DFT results

Task: estimate the r2SCAN ΔSCF result for an O atom (neighbours Ga at 1.86 Å (which has 5 O), Ga at 1.98 Å (4 O), In at 2.07 Å (5 O); 2.44 Å from the defect) at interstitial H (charge -1; as H on metal; nearest metals Ga at 1.6 Å, Ga at 2.0 Å, Ga at 2.9 Å, Ga at 3.0 Å and In at 3.1 Å) in In-Ga-O in the amorphous phase (In:Ga at. ratio 1:2) (remark: not checked against measurements; a learned potential made the glass; usually not the lowest form at this charge; without the cell's charged background, about 0.2 eV higher per unit of positive charge).
Answer: E_B(O 1s) − ⟨E_B(O 1s, defect-free film)⟩ -0.40 eV